pristine am-InGaZnO4 surface, Si atom (in C2H8NSi; bonded to 2 H and N, and to O of the surface) of reacted SiH3(NMe2) (split into C2H8NSi (on O and Zn) and H (on Ga)), coverage 0.86 × 10¹⁴ cm⁻² by PBEsol ΔSCF on r2SCAN+rVV10 geometries (remark: not checked against measurements; one small patch, and a learned potential made the glass; other products may be lower) → core-level Si 2p3/2 binding-energy shift (relative to Si bonded to 3 H and N in gaseous SiH3(NMe2)) 0.69 eV
non-crystalline SiO2 carrying 4.1 OH per nm² of surface, Si atom (in a molecule with no bond to the surface; bonded to N and 3 C) of intact adsorbed SiMe3(NEt2), coverage 0.69 × 10¹⁴ cm⁻² by PBEsol ΔSCF on r2SCAN+rVV10 geometries (remark: not checked against measurements; one small patch, and a learned potential made the glass; the surface is metastable, as it has a lower form; at best metastable, as a reacted form is lower) → core-level Si 2p3/2 binding-energy shift (relative to Si bonded to N and 3 C in gaseous SiMe3(NEt2)) 0.26 eV
Mo(110), with half a layer of O in threefold hollows (2×1), Si atom (in C3H9Si; bonded to 3 C, and to O of the surface) of reacted SiMe3(OMe) (split into C3H9Si (on O) and CH3O (on Mo)), coverage 0.89 per nm² by r2SCAN ΔSCF on r2SCAN+rVV10 geometries (remark: not checked against measurements; other products may be lower) → core-level Si 2p3/2 binding-energy shift (relative to Si bonded to O and 3 C in gaseous SiMe3(OMe), after adding the adsorbate-free surface's work function) -0.13 eV, initial-state part of the Si 2p3/2 shift (relative to Si bonded to O and 3 C in gaseous SiMe3(OMe), after adding the adsorbate-free surface's work function) 1.70 eV, final-state (screening) part of the Si 2p3/2 shift (relative to Si bonded to O and 3 C in gaseous SiMe3(OMe), after adding the adsorbate-free surface's work function) -1.83 eV
a-Si3N4 with 4.3 NH2 sites and 4.3 NH sites per nm² of surface, Si atom (bonded to 3 Cl and Si, and to N of the surface) of intact adsorbed Si2Cl6, coverage 0.86 × 10¹⁴ cm⁻² by HSE06 ΔSCF on r2SCAN+rVV10 geometries (remark: not checked against measurements; one small patch, and a learned potential made the glass; the surface is metastable, as it has a lower form) → Si 2p3/2 binding energy minus that of Si bonded to 3 Cl and Si in gaseous Si2Cl6 -2.53 eV
bare AlN(10-10), Si atom (in C3H9Si; bonded to 3 C, and to N of the surface) of reacted SiMe3Cl (split into C3H9Si (on Al and N) and Cl (on Al)), coverage 1.08 per nm² by HSE06 ΔSCF on r2SCAN+rVV10 geometries (remark: not checked against measurements; other products may be lower) → Si 2p3/2 binding energy shift relative to Si bonded to 3 C and one Cl in gas-phase SiMe3Cl -1.11 eV
silicon (100) surface in the 2×1 reconstruction with one hydrogen atom bonded to each dimer atom, Si atom (in C3H7Cl2Si; bonded to C and 2 Cl, and to Si of the surface) of the adsorbed product of the step Si-H* + Si(nPr)Cl3 → Si-Si(nPr)Cl2* + HCl, coverage 0.85 × 10¹⁴ cm⁻² by HSE06 ΔSCF on r2SCAN+rVV10 geometries (remark: not checked against measurements; the product may have lower forms) → core-level Si 2p3/2 binding-energy shift (relative to Si bonded to C and 3 Cl in gaseous Si(nPr)Cl3) -2.74 eV
amorphous Al2O3 bearing 7.2 fluorine atoms per square nanometer, Si atom (bonded to 2 H and 2 Cl) of intact adsorbed SiH2Cl2, coverage 0.90 × 10¹⁴ cm⁻² by r2SCAN ΔSCF on r2SCAN+rVV10 geometries (remark: not checked against measurements; one small patch, and a learned potential made the glass; the surface is metastable, as it has a lower form) → binding-energy shift ΔEB of the Si 2p3/2 level from that of Si bound to 2 H and 2 Cl in gaseous SiH2Cl2 0.07 eV, initial-state contribution to the Si 2p3/2 core-level shift relative to Si bonded to 2 H and 2 Cl in gas-phase SiH2Cl2 0.90 eV, screening part of the silicon 2p3/2 core-level shift measured from Si with 2 H and 2 Cl bonded neighbours in SiH2Cl2 vapour -0.83 eV
p(2×2) asymmetric-dimer reconstruction of clean Ge(100), Si atom (in C3H9Si; bonded to 3 C, and to Ge of the surface) of the adsorbed product of the step SiMe3(NMe2) → SiMe3* + NMe2*, coverage 0.78 × 10¹⁴ cm⁻² by HSE06 ΔSCF on r2SCAN+rVV10 geometries (remark: not checked against measurements; the product may have lower forms) → Si 2p3/2 binding energy minus that of Si coordinated by one N and 3 C in gas-phase N-(trimethylsilyl)dimethylamine -1.16 eV
clean MgO(100), Si atom (in H9NSi3; bonded to 4 H and N, and to O of the surface) of reacted trisilylamine (rearranged), coverage 0.71 × 10¹⁴ cm⁻² by r2SCAN ΔSCF on r2SCAN+rVV10 geometries (remark: not checked against measurements; other products may be lower) → Si 2p3/2 photoelectron binding-energy shift ΔEb, taking Si bonded to 3 H and N in gaseous SiH3(NSi2H6) as zero -2.65 eV, initial-state part of the Si 2p3/2 shift (relative to Si bonded to 3 H and N in gaseous SiH3(NSi2H6)) -1.21 eV, final-state (screening) part of the Si 2p3/2 shift (relative to Si bonded to 3 H and N in gaseous SiH3(NSi2H6)) -1.44 eV
bare cubic TaN(100), distorted, Si atom (in ClH2Si; bonded to 2 H and Cl, and to Ta of the surface) of reacted SiH2Cl2 (split into ClH2Si (on Ta) and Cl (on Ta)), coverage 0.65 per nm² by PBEsol ΔSCF on r2SCAN+rVV10 geometries (remark: not checked against measurements; the thin slab distorts; the surface is metastable, as it has a lower form; the slab is probably too thin, so it may be 0.4 eV off; other products may be lower) → binding-energy shift ΔEB of the Si 2p3/2 level from that of Si bound to 2 H and 2 Cl in gaseous SiH2Cl2 after addition of the adsorbate-free surface's work function φ -4.76 eV
bare W(110), Si atom (in SiH; bonded to H, and to 3 W of the surface; one of 2 alike) of reacted Si2H6 (split into 2 × SiH3 (on W)), coverage 0.88 per nm² by r2SCAN ΔSCF on r2SCAN+rVV10 geometries (remark: not checked against measurements; other products may be lower) → chemical shift of the silicon 2p3/2 binding energy relative to Si with 3 H and one Si as neighbours in Si2H6 vapour after adding the work function of the surface without adsorbate -1.90 eV, ΔBE_initial(Si 2p3/2) vs Si bonded to 3 H and Si in gas-phase Si2H6 (adsorbate-free surface WF added) 1.26 eV, core-hole screening contribution to the Si 2p3/2 XPS shift from Si coordinated to 3 H and Si in Si2H6 vapor with the pre-adsorption surface work function added -3.16 eV
hydroxylated (-111) surface of monoclinic ZrO2 with 4.5 bridging OH groups per nm², Si atom (bonded to 2 N and 2 C) of intact adsorbed SiMe2(NMe2)2, coverage 0.75 × 10¹⁴ cm⁻² by PBEsol ΔSCF on r2SCAN+rVV10 geometries (remark: not checked against measurements; a bond of the surface opens) → XPS chemical shift of Si 2p3/2 relative to silicon bonded to 2 N and 2 C in gaseous BDMADMS 0.29 eV